First-principles data

Task: estimate the HSE06 result for the neutral point defect H$_\text{i}$ in La$_{2}$PdGe$_{2}$ (space group C2/m) (30-atom cell).
Answer: density of states within about 0.4 eV of the Fermi level 0.371 states/eV per atom

Q: What does HSE06 give for In$_{2}$AlN$_{3}$ (space group P6$_{3}$mc)?
A: The theoretical widest gap near the Fermi level is 1.551 eV and the theoretical gap between filled and empty levels is 1.551 eV.